Simulation summary

According to r2SCAN+rVV10//rev-vdW-DF2, the decomposition of surface-bound CCHC(C)CHO to surface-bound CCHC(C)CO and hydrogen adatom on Ru(10-11) (remark: the same calculation in rev-vdW-DF2 missed its lab check) has an activation energy (Ea) relative to the adsorbed reactant state of 0.79 eV.
According to optB88-vdW//rev-vdW-DF2, the decomposition of surface-bound CH2NC to surface-bound CHNC and hydrogen adatom on Mo(111) (remark: the same calculation in rev-vdW-DF2 missed its lab check) has an activation energy (Ea) relative to the adsorbed reactant state of 0.44 eV.